DFT results

BaCrSeO6 (C2), (10-1) surface, ending in O over BaCrSeO3 by r2SCAN -> calculated surface band gap 0.44 eV